compound & symmetry & method & shear modulus [GPa] & Young's modulus [GPa] \\
\hline
triclinic Re2MoSe4 & #2 & r²SCAN & 34 & 84 \\